Calculations on Al4Sb3N (P-43m, cubic) with MACE-MPA-0 (machine-learned potential) yield an average volume per atom of 23.4 A^3/atom.
With DFT-LDA, we obtain for W3Mo3B2P2 (Amm2, orthorhombic) a density of states N(E) averaged over approximately EF ± 0.4 eV of 0.562 states/eV per atom.
With DFT (PBEsol), we obtain for sodium auride (Pm-3m, cubic) a density of states N(E) averaged over approximately EF ± 0.4 eV of 0.193 states/eV per atom and a mixing energy relative to Au and Na in the Im-3m structure of -171.7 meV/atom.
With DFT (PBEsol), we obtain for a neutral Sn interstitial in AgGaSn2O6 (R3) (40-atom cell) (remark: doubtful: the average over energy may be far from the value at the Fermi level itself, and can even change the other way) a density of states N(E) averaged over approximately EF ± 0.4 eV of 0.033 states/eV per atom.
With HSE06@PBE, we obtain for a two-dimensional (2D) nanosheet of matlockite-type bismuth(III) oxybromide (3 layers thick) a calculated energy band gap of 3.10 eV. As measured, bulk BiOBr (P4/nmm) has a band gap of 2.87 eV.
With DFT (PBE), we obtain for the (11-20) surface of cobalt monoselenide (P63/mmc, hexagonal) (5.3 Å slab) a calculated energy band gap of 0.00 eV.
Calculations on Mo-site W (WMo) in ZrMoN2 (P-6m2, hexagonal) (8.33% W doping) with r2SCAN meta-GGA yield a density of states N(E) averaged over approximately EF ± 0.4 eV of 0.395 states/eV per atom.
Calculations on NiCu (Pm-3m, cubic) with DFT (PBEsol) yield an average volume per atom of 10.8 A^3/atom.